First-principles data

According to HSE06, substitutional Cl on the O site next to substitutional Sr on the Zr site (ClO–SrZr) in monoclinic ZrO2 in P2_1/c has a magnetic moment (q = +4) of 1 μ_B, a magnetic moment (q = +3) of 0 μ_B, a magnetic moment (q = -1) of 0 μ_B and a magnetic moment (q = -2) of 1 μ_B. According to HSE06, substitutional Hf on the Al site next to substitutional Hf on the Al site (HfAl–HfAl) in rhombohedral LaAlO3 (remark: the host may rearrange around Hf_Al–Hf_Al(-1)) has a magnetic moment (q = -1) of 1 μ_B. According to HSE06, interstitial H next to interstitial O in monoclinic HfO2 in P21/c has a magnetic moment (q = +3) of 0 μ_B, a magnetic moment (q = +1) of 0 μ_B, a magnetic moment (q = -1) of 0 μ_B and a magnetic moment (q = -3) of 0 μ_B. According to HSE06, P at a substitutional site next to P at a substitutional site (PC–PC) in cubic C in Fd-3m (remark: P_C–P_C(-1) is lower with its parts further apart) has a magnetic moment (q = -1) of 1 μ_B.